Simulation summary

TPSS gives NbW (R-3m) (remark: doubtful: it includes the strain energy of another functional's geometry) a relative total energy (P21/m phase taken as zero) of 488.5 meV per atom.
SevenNet-l3i5 (machine-learned potential) gives 2H-MoTe2 (P63/mmc) (remark: doubtful: it includes the strain energy of another functional's geometry) a relative total energy (P21/m phase taken as zero) of -22.36 meV per atom.
rev-vdW-DF2 predicts that alpha-molybdenum trioxide has a relative total energy (P21/m phase taken as zero) of -0.07 meV per atom.
PW91 gives MoAg (Pm-3m) (remark: doubtful: it includes the strain energy of another functional's geometry) a relative total energy (P21/m phase taken as zero) of 562.5 meV per atom.
DFT (LDA) predicts that CsCl-type CoFe (remark: doubtful: it includes the strain energy of another functional's geometry) has a relative total energy (P21/m phase taken as zero) of -28.21 meV per atom.
r2SCAN+rVV10 gives bismuth antimonide (Fm-3m) (remark: doubtful: it includes the strain energy of another functional's geometry) a relative total energy (P21/m phase taken as zero) of 33.75 meV per atom.
r2SCAN+rVV10 predicts that AsP₂ (Pa-3) (remark: doubtful: it includes the strain energy of another functional's geometry) has a relative total energy (P21/m phase taken as zero) of -31.18 meV per atom.
PET-OMat-S (machine-learned potential) predicts that B2 W₀.₅Mo₀.₅ has a relative total energy (P21/m phase taken as zero) of -5.54 meV per atom.